Crystal & Symmetry & Case & Theory & Remark & Substitution energy E_sub [eV] \\
\hline
orthorhombic TiWCoPt & Pmmm, orthorhombic & Ti-site Sc (ScTi), 1 in 8 & r²SCAN+SOC & doubtful: it includes the strain energy of another functional's geometry & 0.72 \\